Computed values

formula; symmetry; functional; result; experiment
chalcopyrite zinc tin arsenide; -; DFT (r2SCAN); "D_calc 5.48 g/cm³; signed distance to the hull of all other phases (positive above) -93 meV/atom; cohesion energy 2.88 eV per atom"; density = 5.53 g/cm³ (chalcopyrite, pycnometric)
PrZn8Ti7F48; R-3, rhombohedral; DFT (r2SCAN); "shear modulus G 25 GPa; Young's modulus 53 GPa"; -
BaGe3O4; P-62c, hexagonal; the study of doping limits (r2SCAN, against HSE06's band edges); "upper limit of the Fermi level under n-type doping, measured down from the CBM 1.22 eV; Fermi-level limit for hole doping, measured upward from the top of the valence band 0.67 eV; doping limit (lesser of n-type and p-type) 0.67 eV"; -
Bi2AsS2; C2/m; HSE06 with spin-orbit coupling; theoretical VBM–CBM gap 0.1 eV; -